a-InGaZnO4 (cooling rate 3 K/ps), Zn atom (bonded to 4 O; 3.76 Å from the defect) at an O vacancy holding two H (charge +2; as one H on metal and a hydroxyl; the missing O was bonded to 1 In, 1 Ga and 2 Zn; nearest metals Ga at 1.9 Å, Zn at 2.1 Å, Zn at 2.5 Å, In at 2.6 Å and Ga at 3.5 Å)
functional: DFT-r2SCAN
remark: such values missed their lab check; a learned potential made the glass; includes a lasting rearrangement of the glass
quadrupole coupling C_Q of ⁶⁷Zn: 28.0 MHz
field-gradient asymmetry η: 0.53

amorphous In-Ga-Zn oxide (In:Ga:Zn = 1:3:6), Zn atom (bonded to 4 O; 3.72 Å from the defect) at an O vacancy holding one H (charge -1; as H on metal; the missing O was bonded to 1 Ga and 3 Zn; nearest metals Ga at 1.7 Å, Zn at 2.0 Å, Zn at 2.7 Å, Zn at 3.1 Å and Zn at 3.2 Å)
functional: DFT-r2SCAN
remark: such values missed their lab check; a learned potential made the glass; it may ionize in a larger cell; metals trap two of the electrons, and in HSE06 such forms are almost never as stable as charge +1; the sign means little, as η is near 1
quadrupole coupling C_Q of ⁶⁷Zn: 32.3 MHz
field-gradient asymmetry η: 0.95

non-crystalline Ga-Zn oxide of metal composition Ga:Zn = 1:5, Zn atom (neighbours O at 1.96, 2.03 and 2.03 Å; H at 1.65 Å; nearest metal Zn at 2.77 Å; 1.65 Å from the defect) at interstitial H (charge -1; as H on metal; nearest metals Zn at 1.6 Å, Zn at 1.8 Å, Zn at 2.6 Å, Ga at 2.9 Å and Zn at 3.2 Å)
functional: HSE06 on r2SCAN geometries
remark: such values missed their lab check; a learned potential made the glass; usually not the lowest form at this charge
quadrupole coupling C_Q of ⁶⁷Zn: 19.3 MHz
field-gradient asymmetry η: 0.34

amorphous InGaZnO_x (In/Ga/Zn molar ratio 2/1/2), Zn atom (bonded to 4 O; 3.88 Å from the defect) at an O vacancy (charge 0; the missing O was bonded to 3 In and 1 Ga; nearest metals Ga at 1.6 Å, In at 1.9 Å, In at 2.4 Å, In at 2.4 Å and Ga at 3.5 Å)
functional: HSE06 on r2SCAN geometries
remark: such values missed their lab check; a learned potential made the glass
quadrupole coupling C_Q of ⁶⁷Zn: 18.6 MHz

amorphous In-Zn oxide (In:Zn = 1:3), Zn atom (bonded to 4 O at 1.95 to 2.04 Å) (the higher in coupling of 2 such), defect-free, quenched sample 1
functional: r2SCAN with semicore states
remark: such values missed their lab check; a learned potential made the glass
quadrupole coupling C_Q of ⁶⁷Zn: 47.3 MHz

amorphous InGaZnO_x (In/Ga/Zn molar ratio 1/1/4), Zn atom (bonded to 5 O at 1.97 to 2.36 Å), defect-free, quenched sample 4
functional: r2SCAN with semicore states
remark: such values missed their lab check; a learned potential made the glass
quadrupole coupling C_Q of ⁶⁷Zn: 27.3 MHz

amorphous InGaZnO_x (In/Ga/Zn molar ratio 5/1/6), Zn atom (bonded to 4 O at 1.92 to 2.06 Å), defect-free, quenched sample 3
functional: LAK on r2SCAN geometries
remark: such values missed their lab check; a learned potential made the glass
quadrupole coupling C_Q of ⁶⁷Zn: 24.2 MHz

amorphous InGaZnO_x (In/Ga/Zn molar ratio 1/4/1), Zn atom (bonded to 5 O; 3.76 Å from the defect) at an O vacancy (charge 0; the missing O was bonded to 1 In and 2 Ga; nearest metals Ga at 1.6 Å, Ga at 1.7 Å, In at 2.0 Å, Ga at 3.0 Å and Ga at 3.3 Å)
functional: DFT-r2SCAN
remark: such values missed their lab check; a learned potential made the glass; the sign means little, as η is near 1
quadrupole coupling C_Q of ⁶⁷Zn: -26.5 MHz
field-gradient asymmetry η: 0.93

non-crystalline In-Zn oxide of metal composition In:Zn = 1:2, Zn atom (bonded to 4 O at 1.90 to 2.10 Å), defect-free, quenched sample 2
functional: r2SCAN with semicore states
remark: such values missed their lab check; a learned potential made the glass
quadrupole coupling C_Q of ⁶⁷Zn: -18.1 MHz

non-crystalline Ga-Zn oxide of metal composition Ga:Zn = 1:2, Zn atom (bonded to 4 O; 3.06 Å from the defect) at interstitial H (charge -1; as a hydroxyl; nearest metals Ga at 2.3 Å, Ga at 2.5 Å, Ga at 2.6 Å, Zn at 3.1 Å and Zn at 3.1 Å)
functional: LAK on r2SCAN geometries
remark: such values missed their lab check; a learned potential made the glass; metals trap two of the electrons, and in HSE06 such forms are almost never as stable as charge +1
quadrupole coupling C_Q of ⁶⁷Zn: -12.6 MHz

non-crystalline Ga-Zn oxide of metal composition Ga:Zn = 1:1, Zn atom (bonded to 4 O; 2.12 Å from the defect) at an O vacancy (charge +2; the missing O was bonded to 1 Ga and 2 Zn; nearest metals Ga at 1.8 Å, Zn at 2.1 Å, Zn at 2.2 Å, Ga at 3.2 Å and Zn at 3.5 Å)
functional: DFT-r2SCAN
remark: such values missed their lab check; a learned potential made the glass; the sign means little, as η is near 1
quadrupole coupling C_Q of ⁶⁷Zn: -19.2 MHz
field-gradient asymmetry η: 0.95

amorphous In-Zn oxide (In:Zn = 1:5), Zn atom (bonded to 4 O at 1.91 to 2.11 Å) (the lower in coupling of 2 such), defect-free, quenched sample 2
functional: HSE06 on r2SCAN geometries
remark: such values missed their lab check; a learned potential made the glass
quadrupole coupling C_Q of ⁶⁷Zn: -19.8 MHz

amorphous InGaZnO_x (In/Ga/Zn molar ratio 3/1/2), Zn atom (bonded to 5 O at 1.94 to 2.48 Å), defect-free, quenched sample 4
functional: r2SCAN with semicore states
remark: such values missed their lab check; a learned potential made the glass
quadrupole coupling C_Q of ⁶⁷Zn: -24.9 MHz